{"compound": "monoclinic hafnium oxide", "space_group": "P21/c", "system": "Si_Hf-V_Hf associate, charge -3, spin 1/2, about C1 symmetry, nucleus: Hf with 7 O at 2.04 to 2.27 Å, 4.28 Å from the atom with the most spin", "method": "HSE06 hybrid DFT", "remark": "the isotropic part lacks core polarization", "isotropic hyperfine coupling constant of ¹⁷⁷Hf [MHz]": 1.71, "¹⁷⁷Hf anisotropic hyperfine parameter b (A∥ = a + 2b) [MHz]": 0.43}